DFT results

According to r²SCAN, a (011̄2)-oriented surface of lithium tantalum oxide (Li₂Ta₄O₁₁) in R3̄c, No. 167 (terminated by half a layer of Li over O, from the bulk band edges) has a CBM depth below vacuum of 4.64 eV.
According to r²SCAN, the (001) surface of Hf3Ni4Sb4 in I-42m (ending in half a plane of Ni over HfSb2, from the bulk band edges) has a CBM depth below vacuum of 3.95 eV.
At the r²SCAN level, a (001)-oriented surface of magnesium phosphide (MgP₄) in P2₁/c, No. 14 (terminated by P over 2 P, from the bulk band edges) shows a CBM depth below vacuum of 4.58 eV.
At the HSE06 level, WSeS(0001) surface in P3̄m1, No. 164 (terminated by S over W, S and Se, from the bulk band edges) shows a CBM depth below vacuum of 4.18 eV.
At the r²SCAN level, the (011) surface of MoTe2O7 in P21/c (ending in half a plane of O over Te, from the bulk band edges) shows a CBM depth below vacuum of 4.77 eV.
At the r2SCAN+rVV10 level, a (001)-oriented surface of barium copper scandium telluride (BaCuScTe₃) in Cmcm, No. 63 (terminated by half a layer of BaCuTe over Te, from the bulk band edges) shows a CBM depth below vacuum of 3.72 eV.
At the HSE06 level, a (001)-oriented surface of strontium silver titanium sulfide (SrAg₂TiS₄) in I222, No. 23 (terminated by Ag over 2 S, from the bulk band edges) shows a CBM depth below vacuum of 4.07 eV.
According to HSE06, Pb₂NaIO₆(101̄) surface in P2₁/c, No. 14 (terminated by O over O and O, from the bulk band edges) has a CBM depth below vacuum of 2.14 eV.
According to HSE06, a (213̄4)-oriented surface of barium tungsten oxide (Ba₃WO₆) in R3̄, No. 148 (terminated by Ba over Ba₂O₆, from the bulk band edges) has a CBM depth below vacuum of 0.57 eV.
According to HSE06, NiSiO₃(100) surface in C2/c, No. 15 (terminated by half a layer of Ni over 2 O, from the bulk band edges) has a CBM depth below vacuum of 1.48 eV.
At the r²SCAN level, a (110)-oriented surface of zinc beryllium selenide (ZnBeSe₂) in Pmc2₁, No. 26 (terminated by ZnBeSe₂ over ZnBeSe₂, from the bulk band edges) shows a CBM depth below vacuum of 2.92 eV.
At the HSE06 level, a (112̄6)-oriented surface of lithium tantalum fluoride (LiTaF₆) in R3̄, No. 148 (terminated by F over 2 F, from the bulk band edges) shows a CBM depth below vacuum of 3.47 eV.
At the HSE06 level, a (201̄)-oriented surface of niobium bromide (NbBr₄) in C2/m, No. 12 (terminated by 3 Br over Br, from the bulk band edges) shows a CBM depth below vacuum of 5.05 eV.
At the r²SCAN level, glaserite-type Mo₂NaCs₃O₈(112̄0) surface (terminated by 2 O over Cs₃NaMo₂O₄, from the bulk band edges) shows a CBM depth below vacuum of 1.97 eV.
At the HSE06 level, Ta₂Sm₂O₇Cl₂(010) surface in C2/m, No. 12 (terminated by Ta2Sm2O7Cl2 over Ta2Sm2O7Cl2, from the bulk band edges) (remark: 4f levels left out) shows a CBM depth below vacuum of 2.72 eV.
According to HSE06, a (110)-oriented surface of silver indium gallium sulfide (Ag₂InGaS₄) in I4̄, No. 82 (terminated by S over AgIn, from the bulk band edges) has a CBM depth below vacuum of 4.60 eV.
At the HSE06 level, the (001) surface of IrSiSe in P21/c (ending in Se over Si, from the bulk band edges) shows a CBM depth below vacuum of 4.11 eV.
At the HSE06 level, VFeO₄-II(010) surface (terminated by half a layer of Fe over 2 O, from the bulk band edges) shows a CBM depth below vacuum of 5.83 eV.
At the HSE06 level, a (21̄1̄4)-oriented surface of magnesium indium gallium fluoride (MgInGaF₆) in P312, No. 149 (terminated by MgInGaF₆ over MgInGaF₆, from the bulk band edges) shows a CBM depth below vacuum of 2.25 eV.
According to r²SCAN, MnTlAs₃S₆(112̄0) surface in P31c, No. 159 (terminated by S over As (out of AsS) and S, from the bulk band edges) has a CBM depth below vacuum of 4.43 eV.
At the r2SCAN+U level, a (110)-oriented surface of rubidium sodium cobalt fluoride (Rb₂NaCoF₆) in Immm, No. 71 (terminated by F over 2 Rb, from the bulk band edges) shows a CBM depth below vacuum of 4.02 eV.
At the r2SCAN+rVV10 level, the (110) surface of Tl2HgSnSe4 in I-42m (ending in half a plane of Tl over Se, from the bulk band edges) shows a CBM depth below vacuum of 3.59 eV.
According to HSE06, a (100)-oriented surface of bismuth molybdenum oxide (Bi₁₀Mo₃O₂₄) in C2, No. 5 (terminated by BiO over O, from the bulk band edges) has a CBM depth below vacuum of 2.88 eV.
According to HSE06, a (100)-oriented surface of calcium oxide (CaO₂) in Pna2₁, No. 33 (terminated by O over Ca, from the bulk band edges) has a CBM depth below vacuum of -0.47 eV.